crystal  symmetry  theory  calculated lowest direct bandgap [eV]
Al2BP3  P3m1  hybrid DFT (HSE06)  2.075